DD-r2SCAN predicts that a complex of a magnesium atom occupying an aluminum lattice site and a hafnium atom occupying an aluminum lattice site in alpha-aluminum oxide (R-3c, rhombohedral) (in its lowest form at each charge) (remark: its two charges lie on unlike sites or axes; not checked against measurements) has an acceptor ionization energy (0/−) of 8.31 eV, a pressure coefficient of ε(0/-1) − E<sub>V</sub> of 13 meV/GPa and a ∂(E<sub>CBM</sub> − ε(0/-1))/∂P of 37 meV/GPa.